Relaxed structures from a DFT study of Zn on Ga's site next to a vacancy of As in GaAs (F-43m)

They can include metastable forms, forms that only their symmetry keeps from distorting, and reference structures, such as a clean host or a free molecule. Many lattices were held, and may come from another functional. Learned potentials proposed many of the starting structures, and made any amorphous part.

A supercell with the defect (107 As, 107 Ga and 1 Zn atoms, charge +1, net moment 1 μB), relaxed in HSE06:
215
Lattice="0 0 -17.0037 17.0042 0 0 0 -17.0043 0" pbc="T T T"
Ga 11.336 -16.994 -16.997
Ga 2.839 -14.151 -16.988
Ga 5.678 -11.332 -17.002
Ga 17.002 -11.343 -17.001
Ga 2.842 -8.52 -16.995
Ga 8.506 -8.505 -16.999
Ga 5.693 -5.69 -16.987
Ga 11.33 -5.673 -17.002
Ga 8.513 -2.834 -17
Ga 14.139 -2.814 -16.979
Zn 16.804 -16.785 -16.809
Ga 3.074 -3.047 -16.774
As 1.459 -15.578 -15.585
As 7.087 -15.582 -15.585
As 12.768 -15.588 -15.592
As 9.922 -12.753 -15.586
As 15.591 -12.766 -15.591
As 4.264 -12.74 -15.586
As 1.416 -9.924 -15.585
As 7.09 -9.918 -15.585
As 12.756 -9.92 -15.587
As 4.253 -7.09 -15.585
As 9.92 -7.088 -15.585
As 15.586 -7.083 -15.586
As 1.38 -4.258 -15.565
As 7.092 -4.25 -15.585
As 12.742 -4.26 -15.586
As 4.276 -1.366 -15.555
As 9.922 -1.415 -15.585
As 15.591 -1.45 -15.593
Ga 8.507 -17.001 -14.171
Ga 0.026 -14.171 -14.174
Ga 5.67 -14.164 -14.168
Ga 11.346 -14.174 -14.175
Ga 2.838 -11.337 -14.165
Ga 8.507 -11.338 -14.167
Ga 14.176 -11.345 -14.176
Ga 0.002 -8.506 -14.171
Ga 5.676 -8.508 -14.162
Ga 11.339 -8.506 -14.169
Ga 2.848 -5.685 -14.15
Ga 8.509 -5.674 -14.163
Ga 14.168 -5.666 -14.167
Ga 11.336 -2.833 -14.166
Ga 14.178 -0.021 -14.177
Ga 2.813 -16.974 -14.133
Ga 5.691 -2.844 -14.147
Ga 16.978 -2.811 -14.136
As 9.921 -15.585 -12.755
As 15.591 -15.588 -12.769
As 7.087 -12.752 -12.751
As 12.755 -12.753 -12.756
As 4.253 -9.919 -12.751
As 9.921 -9.919 -12.752
As 15.587 -9.92 -12.756
As 7.088 -7.086 -12.75
As 12.754 -7.086 -12.754
As 9.92 -4.251 -12.752
As 12.75 -1.416 -12.75
As 4.264 -15.582 -12.74
As 1.42 -12.745 -12.746
As 1.413 -7.089 -12.748
As 15.586 -4.261 -12.742
As 4.252 -4.25 -12.747
As 1.416 -1.414 -12.738
As 7.093 -1.409 -12.745
Ga 5.673 -17 -11.327
Ga 11.334 -17.002 -11.335
Ga 16.996 -16.993 -11.334
Ga 2.836 -14.164 -11.333
Ga 8.505 -14.169 -11.336
Ga 14.175 -14.173 -11.346
Ga 0.001 -11.331 -11.334
Ga 5.671 -11.336 -11.333
Ga 11.338 -11.338 -11.338
Ga 2.839 -8.505 -11.332
Ga 8.506 -8.505 -11.334
Ga 14.17 -8.505 -11.339
Ga -0.002 -5.672 -11.329
Ga 5.674 -5.672 -11.331
Ga 11.337 -5.67 -11.336
Ga 2.835 -2.832 -11.328
Ga 8.507 -2.837 -11.332
Ga 14.166 -2.833 -11.335
As 1.416 -15.583 -9.921
As 7.088 -15.584 -9.916
As 12.753 -15.584 -9.924
As 4.252 -12.751 -9.916
As 9.919 -12.752 -9.92
As 15.586 -12.752 -9.924
As 1.419 -9.918 -9.915
As 7.086 -9.918 -9.918
As 12.752 -9.919 -9.921
As 4.252 -7.085 -9.917
As 9.919 -7.085 -9.919
As 15.586 -7.088 -9.919
As 1.417 -4.252 -9.919
As 7.086 -4.25 -9.918
As 12.752 -4.251 -9.919
As 4.253 -1.416 -9.918
As 9.916 -1.415 -9.917
As 15.584 -1.414 -9.921
Ga 2.836 -16.997 -8.51
Ga 8.499 -17.002 -8.499
Ga 14.168 -17 -8.508
Ga 0 -14.164 -8.506
Ga 5.67 -14.167 -8.501
Ga 11.336 -14.169 -8.506
Ga 2.835 -11.338 -8.497
Ga 8.503 -11.336 -8.502
Ga 14.168 -11.337 -8.507
Ga 5.669 -8.504 -8.5
Ga 11.335 -8.504 -8.504
Ga 17.001 -8.503 -8.504
Ga 2.835 -5.667 -8.505
Ga 8.503 -5.67 -8.501
Ga 14.165 -5.672 -8.507
Ga 5.672 -2.832 -8.504
Ga 11.332 -2.836 -8.506
Ga 17.001 -2.832 -8.512
As 4.248 -15.587 -7.085
As 9.914 -15.583 -7.09
As 15.582 -15.579 -7.092
As 1.416 -12.757 -7.081
As 7.084 -12.751 -7.085
As 12.75 -12.75 -7.089
As 4.251 -9.919 -7.083
As 9.918 -9.918 -7.086
As 15.585 -9.916 -7.09
As 1.422 -7.088 -7.088
As 7.084 -7.084 -7.084
As 12.751 -7.085 -7.087
As 4.254 -4.252 -7.09
As 9.918 -4.25 -7.085
As 15.586 -4.249 -7.091
As 1.415 -1.413 -7.098
As 7.08 -1.417 -7.081
As 12.745 -1.408 -7.093
Ga 0.015 -16.984 -5.693
Ga 5.666 -16.994 -5.666
Ga 11.326 -16.999 -5.675
Ga 2.837 -14.176 -5.661
Ga 8.5 -14.166 -5.67
Ga 14.167 -14.163 -5.671
Ga 5.667 -11.338 -5.667
Ga 11.333 -11.335 -5.67
Ga 17.002 -11.331 -5.678
Ga 2.834 -8.506 -5.666
Ga 8.501 -8.503 -5.668
Ga 14.164 -8.505 -5.674
Ga 5.67 -5.666 -5.67
Ga 11.333 -5.671 -5.672
Ga 16.989 -5.685 -5.688
Ga 2.849 -2.813 -5.697
Ga 8.503 -2.831 -5.671
Ga 14.15 -2.842 -5.689
As 12.738 -15.58 -4.266
As 9.915 -12.75 -4.253
As 15.583 -12.738 -4.265
As 1.418 -9.923 -4.254
As 7.083 -9.919 -4.251
As 12.75 -9.917 -4.253
As 4.253 -7.084 -4.253
As 9.917 -7.084 -4.252
As 15.587 -7.088 -4.252
As 1.454 -4.264 -4.274
As 7.087 -4.252 -4.253
As 12.749 -4.248 -4.251
As 9.918 -1.415 -4.254
As 15.556 -1.364 -4.277
As 1.401 -15.592 -4.234
As 7.083 -15.587 -4.249
As 4.247 -12.755 -4.248
As 4.238 -1.421 -4.241
Ga 16.807 -3.01 -3.053
Ga 8.511 -16.997 -2.838
Ga 14.134 -16.973 -2.818
Ga 5.657 -14.18 -2.837
Ga 11.332 -14.163 -2.836
Ga 16.986 -14.149 -2.84
Ga 2.83 -11.339 -2.83
Ga 8.497 -11.339 -2.834
Ga 14.165 -11.335 -2.837
Ga 5.667 -8.507 -2.833
Ga 11.334 -8.503 -2.838
Ga 16.996 -8.52 -2.841
Ga 2.822 -5.705 -2.823
Ga 8.505 -5.667 -2.834
Ga 14.159 -5.677 -2.847
Ga 5.696 -2.81 -2.848
Ga 11.33 -2.83 -2.834
Ga 2.805 -0.024 -2.82
As 15.58 -15.574 -1.463
As 4.278 -4.269 -1.454
As 4.223 -15.601 -1.407
As 9.92 -15.583 -1.417
As 1.415 -12.754 -1.417
As 7.078 -12.76 -1.417
As 12.745 -12.744 -1.42
As 4.254 -9.923 -1.418
As 9.916 -9.918 -1.418
As 15.585 -9.924 -1.416
As 1.416 -7.112 -1.416
As 7.091 -7.09 -1.422
As 12.753 -7.085 -1.414
As 9.919 -4.252 -1.418
As 15.578 -4.246 -1.383
As 7.1 -1.414 -1.416
As 12.741 -1.413 -1.417
Ga 5.69 -16.987 -0.021
Ga 8.505 -14.166 0
Ga 14.173 -14.17 -0.026
Ga 11.334 -11.332 0
Ga 14.172 -8.506 -0.001
Ga 0.01 -5.699 -0.012
